Simulation summary

amorphous InGaZnO4, O atom (bonded to 1 In, 2 Ga and 1 Zn; 2.36 Å from the defect) at interstitial H (charge +1; as a hydroxyl; nearest metals In at 2.3 Å, Ga at 2.4 Å, In at 2.5 Å, Ga at 2.6 Å and Ga at 2.9 Å) / DFT-r2SCAN (remark: such values missed their lab check; a learned potential made the glass; the sign means little, as η is near 1) / ¹⁷O quadrupole coupling constant (C_Q) -2.35 MHz / ηQ 0.96